Simulation summary

Hf2PtSe4TeS (Cm); r²SCAN+D3(BJ) (remark: doubtful: the cell and its end members may not have kept one structure); ΔE_mix vs. Cm Hf2PtSe4Te2 and Cm Hf2PtSe4S2: -21.36 meV atom⁻¹